Simulation summary

ZrAgPdSn [F4̄3m] was studied in hybrid DFT (HSE06) (remark: doubtful), where its energy of mixing from ZrPd2Sn and ZrAg2Sn in the Fm-3m structure equals -31.76 meV/atom.